crystal & symmetry & case & functional & result \\
\hline
trigonal ScGe2SbTe5 & P3m1, no. 156 & - & rev-vdW-DF2 & volume 29.2 Å³ per atom \\
rhombohedral HfTiSi2 & R-3m, no. 166 & - & PET-OMat-S (machine-learned potential) & volume 17.8 Å³ per atom \\
monoclinic AgCuAl3 & P2/m, no. 10 & -0.5% [100] uniaxial strain & DFT (PBEsol) & longest distance from Al to its first shell of neighbours 3.021 Å; mean transverse strain 0.350 % \\
tetragonal TlCd & P4/mmm, no. 123 & - & DFT (LDA) & resistivity times mean free path, ρλ (along c) 7.502 10⁻¹⁶ Ω m² \\
hexagonal AlInO3 & P6_3/mmc, no. 194 & constrained to the ScInO3 lattice & hybrid DFT (HSE06) & calculated band gap 2.81 eV \\
La2NiSiS6 & P4/mmm & - & DFT (PBEsol) & lattice constant a 4.531 Å; lattice constant c 9.031 Å; density 4.988 g/cm³; mean distance to the nearest neighbour 2.430 Å \\
orthorhombic YCuNi4 & Cmmm, no. 65 & - & DFT (PBEsol) & formation energy -0.30 eV per atom \\
hexagonal MoReS2Se2 & P-6m2, no. 187 & - & r2SCAN+rVV10 & density of states within about 0.2 eV of the Fermi level 0.332 states/eV per atom; spin polarisation near the Fermi level 62.04 %; largest spin moment on one atom 0.720 μB \\
trigonal Ga2Al4N3Sb3 & P3m1, no. 156 & P = 0.5 GPa & rVV10 & volume 18.3 Å³ per atom \\
tetragonal Sr2HfSiO6 & P4/mmm, no. 123 & P = 5 GPa & DFT (PBEsol) & lattice constant a 3.940 Å; lattice constant c 7.489 Å; density 6.826 g/cm³; mean distance to the nearest neighbour 2.014 Å; mean distance from the Si site to its 6 nearest neighbours 1.875 Å \\
orthorhombic TaNb5As2P4 & Imm2, no. 44 & +0.5% (001) biaxial strain & SevenNet-l3i5 (machine-learned potential) & volume 16.8 Å³ per atom \\
tetragonal BaCd2PAs & P4mm, no. 99 & - & DFT (PBE) & density 5.096 g/cm³; mean distance to the nearest neighbour 2.786 Å; lattice constant a 4.526 Å; lattice constant c 7.445 Å; mean distance from the Cd site to its 4 nearest neighbours 2.777 Å \\